Simulation summary

Fe₂Co₁₃ [No. 2]; r²SCAN; bulk modulus B: 205 GPa
NiPt₂Si₃ [No. 62]; r²SCAN; bulk modulus B: 188 GPa
MgIr5PtZnGa4 [Imm2]; r²SCAN; bulk modulus B: 224 GPa
NbNi8 [I4/mmm]; GGA-PBEsol; bulk modulus B: 232 GPa